First-principles data

Calculations on BiCa4ITe2 (space group I4/mmm, tetragonal) with LDA yield an elastic Debye temperature of 235.9 K.
With PBEsol, we obtain for AlNaS2 (space group C2/c, monoclinic) an elastic Debye temperature of 312.9 K.
Calculations on Cs4HgP2 (space group R-3m, rhombohedral) with GAM yield an elastic Debye temperature of 104.4 K.
With PBEsol, we obtain for NO2SrTa (space group P4mm, tetragonal) an elastic Debye temperature of 476.2 K.